Formula & Space group & System & Method & Remark & Result \\
\hline
hexagonal La2O2S & P-3m1 & (11-20) surface, 8.1 Å film & GGA-PBE & - & surface energy 0.84 J/m2 \\
N6 Nb1 Ta2 V3 & P-6 & - & r²SCAN & - & density of states within about 0.4 eV of the Fermi level 0.211 states/eV per atom \\
O8 Ti3 W1 & Cmmm & neutral point defect V(O) (site 3 of 3), 24-atom supercell & GGA-PBEsol & - & mean outward shift of the defect site's first shell of neighbours -0.101 Å; largest shift of a host atom 0.405 Å \\
Janus SnSSe & P3m1 & sheet, 4 layers & PBEsol+D3 & doubtful & ionization energy 5.56 eV \\
α-ScHO2(010) slab & Pnma & 8.1 Å thick film & GGA-PBE & - & ionization energy 5.63 eV \\
ordered Ge0.5Si0.5O2 & P21/c & - & PBE0@PBE & - & theoretical smallest direct gap 5.730 eV \\
TaW2Mo3 & Cmm2 & (010) surface, 6.7 Å film & GGA-PBEsol & - & mean distance to the nearest neighbour 2.683 Å; distance between the film's outermost nuclei 4.672 Å; shortest distance between two atoms 2.641 Å \\
ordered Sc0.6Al0.4N(110) slab & I4/mmm & 8.7 Å thick film & GGA-PBE & - & electron affinity 2.72 eV \\
3R-molybdenum(IV) selenide & - & sheet, 1 layer thick & PBE+D3(BJ) & - & cleavage energy 0.56 J/m2 \\
Mg4Ta2Se9 & P-3c1 & neutral O interstitial, 30-atom cell, from the pure elements & GGA-PBEsol & doubtful & formation energy -2.10 eV \\
Hf3TiO8 & C222 & - & GGA-PBE & - & theoretical band gap 3.01 eV \\
Co1 Ni1 Si4 & P4/mmm & point defect Ga(Co), 1 of 4 replaced & GGA-PBE & - & density of states within about 0.4 eV of the Fermi level 0.301 states/eV per atom \\